First-principles data

r²SCAN predicts that Cd2 Hg2 Te5 Zn1 (R3m, #160) has a lattice constant a of 4.577 Å and a lattice constant c of 56.23 Å.
PBEsol+D3(BJ) gives the (110) facet of Ca1 Cl1 P1 Sr1 (P4/mmm, #123) (6.1 Å film) an ionization energy of 3.65 eV.
WC gives Pd (Fm-3m) (remark: doubtful) a density of states within about 0.4 eV of the Fermi level of 1.620 states/eV per atom.
PET-OMat-S (machine-learned potential) gives the (101) facet of CuAl2-type Ta2Ni (5.8 Å film) a surface energy of 2.66 J/m2.
GGA-PBEsol gives a neutral C monovacancy (V(C)) in C1 Ge1 Si2 (P-4m2, #115) (32-atom cell, from the pure elements) (remark: doubtful: it includes the strain energy of another functional's geometry) a formation energy of 0.37 eV.
GGA-PBE gives a neutral Pb interstitial in PbCdTe2 (R-3m) (28-atom cell) a largest shift of a host atom of 2.787 Å.
r²SCAN gives a neutral Si monovacancy (V(Si)) in C2 Ge1 Si2 Sn1 (I-4m2, #119) (30-atom cell) a density of states within about 0.4 eV of the Fermi level of 0.161 states/eV per atom.
PBEsol0 predicts that a neutral Ge monovacancy (V(Ge)) (site 3 of 3) in Ge3 N8 Si2 Sn1 (Pm, #6) (28-atom cell) has a calculated gap between filled and empty levels of 1.660 eV, a net spin moment of the cell of 4 μB and a largest spin moment on one atom of 0.704 μB.
GGA-PBEsol gives Hf1 Sc1 V2 W2 (Imm2, #44) a volume of 16.9 Å³/atom.
GGA-PBE predicts that the (110) surface of NbC (F-43m) (6.8 Å film) has a surface energy of 1.91 J/m2. When NbC (Fm-3m) is measured, the mean surface energy is 2.35 J/m².
r²SCAN gives Ag1 I6 Li1 Re1 (R3, #146) (remark: doubtful: it includes the strain energy of another functional's geometry) a formation energy of -0.57 eV/atom.
LDA predicts that Hf3S5Se (Cm) (remark: doubtful: it includes the strain energy of another functional's geometry) has a formation energy of -1.63 eV/atom.